trigonal TaSi2 [P3212], Li(Ta) defect, 1 in 9 by r2SCAN → lattice constant a 4.754 Å, lattice constant c 6.597 Å, mean distance from the doped site to its 10 nearest neighbours 2.673 Å, change in volume per atom -0.278 %
hexagonal Gd3CoAlS7 [P63], neutral Co(Gd) defect, 24-atom cell by PBEsol → net spin moment of the cell 37 μB, largest spin moment on one atom 6.928 μB
hexagonal FeCoSi [P-62m], neutral Fe(Co) defect, 27-atom cell by HSE06 → density of states within about 0.4 eV of the Fermi level 0.205 states/eV per atom, spin polarisation near the Fermi level 8.84 %, net spin moment of the cell 32.12 μB, largest spin moment on one atom 2.850 μB
Bi2S2Se, free-standing 2D crystal by r2SCAN+D4 → ionization potential 6.6 eV
YZr3Cu2 [P4mm] by PET-OMat-S (machine-learned potential) → elastic constant C44 46.51 GPa, Poisson's ratio (Hill average) 0.325, longitudinal speed of sound in a polycrystal 4.474 km/s, transverse speed of sound in a polycrystal 2.278 km/s, elastic Debye temperature 277.6 K
Ni6GeTe2 [I4mm] by r2SCAN → formation energy -0.2 eV per atom
monoclinic Sr2Mg2Zn3CuSi4 [Cm] by PET-OMat-S (machine-learned potential) → formation energy -0.3 eV per atom
rhombohedral CaPdCuGa(11-20) surface [R3m], 4.3 Å film by r2SCAN → mean distance to the nearest neighbour 2.575 Å, distance between the film's outermost nuclei 2.095 Å, shortest distance between two atoms 2.458 Å